DFT results

| compound | case | method | remark | C_Q(¹¹⁵In) [MHz] |
|---|---|---|---|---|
| low-density a-InGaZnO4 model with ρ = 5.24 g·cm⁻³ | In atom (bonded to 5 O; 2.63 Å from the defect) at an O vacancy (charge +2; the missing O was bonded to 1 In and 2 Ga; nearest metals Ga at 1.9 Å, Ga at 2.0 Å, In at 2.6 Å, In at 3.0 Å and Zn at 3.5 Å) | HSE06 on r2SCAN geometries | such values missed their lab check, which had only other elements; a learned potential made the glass | 167 |